DFT results

At the r2SCAN on HSE06 geometries level, an oxygen vacancy (V_O) in rutile TiO2 (charge +1, spin 1/2, about Cs symmetry, nucleus: Ti with 6 O at 1.99 to 2.05 Å, with the most spin) (remark: hardly checked against measurements for such a metal; the defect's images may have set the spin's place; much of the isotropic part may be the PAW potential's error; its structure isn't quite that of the measured centre; the orbital term is left out, and may be large; in a test radical the isotropic part was over 25% off the all-electron value) shows an isotropic ⁴⁷Ti hyperfine coupling a of 9.98 MHz.